LDA gives ordered Sn$_{0.5}$Ge$_{0.5}$Pb$_{3}$ (P3m1) a volume of 34.5 Å³/atom.

GAM predicts that Y$_{2}$CuSn (P4/mmm) (remark: doubtful: it relaxed to a cell whose proportions differ from the given one's by over 8%) has a volume of 24.6 Å³/atom.

PET-MAD-S 1.6 (machine-learned potential) predicts that BaZnAsF (P4/nmm) has a volume of 21.5 Å³/atom.

N12 predicts that Y$_{2}$CoSn$_{3}$ (Cm) has a volume of 22.2 Å³/atom.

EAM (force field) gives Ti4PtCu (P4/mmm) a volume of 16.3 Å³/atom.

MACE-MPA-0+D3(BJ) (machine-learned potential) predicts that BaPbHfZrO$_{6}$ (Cm) has a volume of 14.6 Å³/atom.

PBEsol gives La$_{6}$LuScO$_{2}$ (Fm$\bar{3}$m) ((001) in-plane biaxial strain of +0.5%) a volume of 25.9 Å³/atom.

r2SCAN+SOC predicts that ZrTi$_{2}$Al$_{2}$ (P4/mbm) has a volume of 17.8 Å³/atom.

MACE-MPA-0 (machine-learned potential) gives Ti2Mo2N3 (C2/m) a volume of 10.7 Å³/atom.

PBEsol predicts that LaAu$_{2}$B$_{2}$C (I4/mmm) has a volume of 14.2 Å³/atom.

N12 predicts that LaZnGa (Imm2) has a volume of 21.8 Å³/atom.

PBEsol predicts that Ir$_{10}$CoNi (I4/mmm) has a volume of 13.5 Å³/atom.